First-principles data

Within LAK on r2SCAN geometries, an In atom (neighbours O at 2.05, 2.05, 2.11, 2.17 and 2.38 Å; nearest metal In at 3.16 Å; 3.01 Å from the defect) at an O vacancy (charge +1; the missing O was bonded to 3 In; nearest metals In at 2.2 Å, In at 2.3 Å, In at 3.0 Å, Zn at 3.2 Å and In at 3.7 Å) in amorphous InGaZnO4 with a low mass density of 4.75 g cm⁻³ (remark: a learned potential made the glass; this form is never the stable one in HSE06) is found to have a N_s↑ − N_s↓ in the atom's PAW sphere of 0.007 electrons, a p-projected spin density integrated over the atomic PAW sphere of -0.001 electrons and a d spin density integrated over the atom's PAW sphere of 0.000 electrons.